Calculated properties

With r²SCAN, we obtain for TaCuNiPd (space group Pmm2) (2 + 2 superlattice) a mean distance from Cu to its 12 nearest neighbours of 2.686 Å.